Computed values

| compound | symmetry | case | method | remark | result |
|---|---|---|---|---|---|
| monoclinic RbH5P2O8 | No. 15 | n-type conduction | HSE06 + spin-orbit coupling | - | Seebeck coefficient at 300 K (doping 1e+18 per cm³) -407 μV/K; Seebeck coefficient at 300 K (doping 1e+19 per cm³) -216 μV/K; Seebeck coefficient at 300 K (doping 1e+20 per cm³) -70 μV/K |
| monoclinic ScSeS | No. 12 | - | r²SCAN | - | rms displacement at 298 K (S, a) 0.101 Å; rms displacement at 298 K (S, b) 0.092 Å; rms displacement at 298 K (S, c) 0.078 Å |
| monoclinic Al3Mo | No. 12 | - | r2SCAN + spin-orbit coupling | The undoped crystal's own electrons and holes change the coefficient by 10 μV/K or more up to 10²⁰ per cm³ at 300 K, up to 10²¹ at 600 K and up to 10²¹ at 900 K, and the second set's often at heavier doping and lower temperature too. Those values, of which some even have their sign reversed, hang on the overlap, and on giving electrons and holes the same relaxation time. HSE06 gives these bands a gap of 0.09 eV | undoped Seebeck coefficient (third, 300 K) 140 μV/K; undoped Seebeck coefficient (third, 600 K) 90 μV/K; undoped Seebeck coefficient (third, 900 K) 29 μV/K |
| rhombohedral Ru3CaO12 | No. 161 | - | r²SCAN | - | volume 19 Å³/atom |
| hexagonal AlCsF4 | No. 189 | temperature: 300 K | r²SCAN | - | frequency below which heat is carried (50%) 151 cm-1; frequency below which heat is carried (90%) 415 cm-1 |
| rhombohedral PdMgSr3O6 | No. 167 | temperature: 600 K | r²SCAN | - | lattice thermal conductivity (a) 2.5 W/(m K); lattice thermal conductivity (b) 2.5 W/(m K); lattice thermal conductivity (c) 3.5 W/(m K) |
| Ba2HfZrS6 | Fm-3m | holes | HSE06 + spin-orbit coupling | - | Seebeck coefficient at 600 K (doping 1e+18 per cm³) 712 μV/K; Seebeck coefficient at 600 K (doping 1e+19 per cm³) 514 μV/K; Seebeck coefficient at 600 K (doping 1e+20 per cm³) 318 μV/K; Seebeck coefficient at 600 K (doping 1e+21 per cm³) 135 μV/K |
| TmCuPb | P63mc | electrons | r2SCAN + spin-orbit coupling | The undoped crystal's own electrons and holes change the coefficient by 10 μV/K or more up to 10²¹ per cm³ at 300 K, up to 10²¹ at 600 K and up to 10²¹ at 900 K, and the second set's often at heavier doping and lower temperature too. Those values hang on the overlap, and on giving electrons and holes the same relaxation time. r2SCAN can close a real gap. In the DFT code and without spin-orbit coupling, HSE06 gives these bands no gap | Seebeck coefficient at 600 K (doping 1e+18 per cm³) -26 μV/K; Seebeck coefficient at 600 K (doping 1e+19 per cm³) -26 μV/K; Seebeck coefficient at 600 K (doping 1e+20 per cm³) -26 μV/K; Seebeck coefficient at 600 K (doping 1e+21 per cm³) -26 μV/K |
| zircon-type VTbO4 | - | p-type carriers | r2SCAN + spin-orbit coupling | - | Seebeck coefficient at 300 K (doping 1e+18 per cm³) 730 μV/K; Seebeck coefficient at 300 K (doping 1e+19 per cm³) 532 μV/K; Seebeck coefficient at 300 K (doping 1e+20 per cm³) 336 μV/K; Seebeck coefficient at 300 K (doping 1e+21 per cm³) 158 μV/K |
| monoclinic Ba2GeO4 | No. 14 | p-type carriers | HSE06 + spin-orbit coupling | - | Seebeck coefficient at 300 K (doping 1e+18 per cm³) 673 μV/K; Seebeck coefficient at 300 K (doping 1e+19 per cm³) 475 μV/K; Seebeck coefficient at 300 K (doping 1e+20 per cm³) 279 μV/K; Seebeck coefficient at 300 K (doping 1e+21 per cm³) 105 μV/K |
| hexagonal PbCs6S4 | No. 186 | - | r2SCAN+rVV10 | - | rms displacement at 298 K (Cs, c) 0.204 Å; rms displacement at 298 K (Cs, perpendicular to c) 0.180 Å; rms displacement at 298 K (Pb, c) 0.167 Å; rms displacement at 298 K (Pb, perpendicular to c) 0.137 Å; rms displacement at 298 K (S, c) 0.198 Å; rms displacement at 298 K (S, perpendicular to c) 0.175 Å |
| orthorhombic TiCa2O4 | No. 62 | temperature: 600 K | r²SCAN | - | frequency below which heat is carried in 100 nm grains (50%) 84 cm-1; frequency below which heat is carried in 100 nm grains (90%) 212 cm-1 |
| Ruddlesden-Popper Ba2SnO4 | I4/mmm | Sn 3d core level, reference: white tin, in space group 141 | r²SCAN | - | binding energy from the valence band top 484.19 eV; binding energy shift -0.71 eV; initial state part of the shift -2.43 eV; screening part of the shift 1.72 eV |
| tetragonal In2GeS | No. 122 | - | r2SCAN + spin-orbit coupling | The undoped crystal's own electrons and holes change the coefficient by 10 μV/K or more up to 10¹⁹ per cm³ at 600 K and up to 10²⁰ at 900 K, and the second set's often at heavier doping and lower temperature too. Those values, of which some even have their sign reversed, hang on the gap, and on giving electrons and holes the same relaxation time. r2SCAN usually makes a gap too narrow. HSE06 gives these bands a gap of 0.70 eV | undoped Seebeck coefficient with scattering by density of states (300 K) -550 μV/K; undoped Seebeck coefficient with scattering by density of states (600 K) -217 μV/K; undoped Seebeck coefficient with scattering by density of states (900 K) -124 μV/K |
| monoclinic HgAg4Ge2S7 | No. 9 | - | r²SCAN | signs depend on the cell's orientation | piezoelectric strain coefficient (d31) 8.3 pC/N; piezoelectric strain coefficient (d32) -11.9 pC/N; piezoelectric strain coefficient (d33) -3.2 pC/N; piezoelectric strain coefficient (d35) 28.4 pC/N |
| tetragonal ZnLaSbO | No. 129 | temperature: 300 K | r²SCAN | - | median free path (heat carriers) 15 nm; median speed (heat carriers) 2.0 km/s; median lifetime (heat carriers) 7.7 ps |